Simulation summary

InGaZnO$_4$:Si (R3m, 11.1% substitution on the In site, [Si] = 1.4×10²¹ cm⁻³), crystal with Ga and Zn in separate layers, periodic array of neutral dopants, at the undoped r2SCAN lattice, no spin-orbit coupling by TASK on r2SCAN geometries (remark: the same calculation in HSE06 missed its lab check) => computed change in the gap between the host-like VBM and CBM on doping -0.172 eV
P6₃mc phase of GaN with 2.08% of its nitrogen atoms replaced by selenium (9.2×10²⁰ cm⁻³), periodic array of neutral dopants, at the undoped r2SCAN lattice, no spin-orbit coupling by r2SCAN (remark: the same calculation in HSE06 missed its lab check) => computed change in the gap between the host-like VBM and CBM on doping -0.004 eV